Simulation summary

(100)-oriented gamma′-Cu₃Al surface, 4.2 Å film | DFT (LDA) | work function Φ: 4.89 eV
(001)-oriented CrB-type NiB surface, 7.4 Å film | DFT-PBE | work function Φ: 5.05 eV